{"compound": "Fe2PdPt", "space_group": "P4/mmm, #123", "method": "RPA@PBEsol", "remark": "doubtful: it includes the strain energy of another functional's geometry", "ΔH_mix relative to PtPd3 (Pm-3m) and PtFe3 (Pm-3m) [meV atom⁻¹]": -163.3}